Simulation summary

crystal & symmetry & functional & result \\
\hline
ZnFeSnF6 & C2, monoclinic & r2SCAN+U & mean Bader atomic volume of zinc 8.6 Å3; mean Bader atomic volume of iron 9.9 Å3; mean Bader atomic volume of tin 20.5 Å3; mean Bader atomic volume of fluorine 15.1 Å3 \\
BaMg2ZnSi & I4mm, tetragonal & DFT-r2SCAN & mean Bader atomic volume of barium 28.1 Å3; mean Bader atomic volume of magnesium 9.5 Å3; mean Bader atomic volume of zinc 36.3 Å3; mean Bader atomic volume of silicon 41.0 Å3 \\